First-principles data

## Mn3Ni4Ga (space group I4/mmm)
DFT (r2SCAN) results
spectral width of the indefinite-permittivity range: 0.00 eV
⟨ε2^inter⟩ (800–2500 nm): 15

## Ag2Pt3Ba (space group No. 191)
DFT (r2SCAN) results
spectral width of the indefinite-permittivity range: 0.00 eV
⟨ε2^inter⟩ (800–2500 nm): 18

## In3Au3Ca (space group No. 59)
DFT (r2SCAN) results
spectral width of the indefinite-permittivity range: 0.00 eV
⟨ε2^inter⟩ (800–2500 nm): 51

## PdNi2Te3 (space group No. 11)
r²SCAN+rVV10 results
spectral width of the indefinite-permittivity range: 0.00 eV
⟨ε2^inter⟩ (800–2500 nm): 39